Calculated properties

W$_{8}$ReAl$_{2}$Si$_{6}$ (I4mm, no. 107)
functional: DFT-r2SCAN
shear modulus: 165 GPa
Young's modulus: 404 GPa

ScGeTe (P4/nmm, no. 129)
functional: r2SCAN+rVV10
shear modulus: 45 GPa
Young's modulus: 111 GPa